reaction between adsorbed Rh(CH3CH(CH2)CH3)(PF3)2 and adsorbed atomic hydrogen giving adsorbed Rh(PF3)2 and CH3CH(CH3)CH3 on the (110) surface of RhAl terminated by aluminum and rhodium / rev-vdW-DF2 / Rh-C separation at the saddle point for the dissociating bond: 2.35 angstrom / dTS(C-H), forming bond: 1.61 angstrom / absolute value of the transition-state imaginary frequency, frozen slab: 805 cm-1 / Q_ads^TS (Bader, net): -0.91 e / zero-point vibrational energy correction to the forward reaction barrier: 0.00 eV
Rh(CH3)F5* dissociation into RhF5* and CH3* on Rh(111) / rev-vdW-DF2 (remark: a much lower path may exist) / Rh-C separation at the saddle point for the dissociating bond: 2.47 angstrom / absolute value of the transition-state imaginary frequency, frozen slab: 122 cm-1 / Q_ads^TS (Bader, net): -1.29 e / zero-point vibrational energy correction to the forward reaction barrier: -0.08 eV